First-principles data

formula, space group, method, mass density [g/cm3], ΔE vs. competing phases [meV atom⁻¹], atomisation energy per atom [eV atom⁻¹]
Br1 F1 Ge1, No. 33, DFT (r2SCAN), 3.82, 25, 3.39
Ge1 Mg1 O6 Te1, No. 149, DFT (r2SCAN), 5.47, -2, 4.56